Calculated properties

Q: What does MS1 give for Mo substituting for V (next to 1 Rh and 13 V) in V7Rh [I4/mmm] (1 in 28)?
A: The density of states within about 0.4 eV of the Fermi level is 0.943 states/eV per atom.

Task: estimate the LDA result for Ni₂ZrGe₃ [I4/mmm].
Answer: density of states within about 0.4 eV of the Fermi level 0.419 states/eV per atom

Q: What does rev-vdW-DF2 give for substitutional Bi on the Ge site (site 2 of 3) in PdPt₃Ca₂Ge₄ [C222] (1/12 substitution)?
A: The density of states within about 0.4 eV of the Fermi level is 0.482 states/eV per atom.

Q: What does PBEsol give for Nb2RhCo [P4/mmm]?
A: The density of states within about 0.4 eV of the Fermi level is 0.999 states/eV per atom.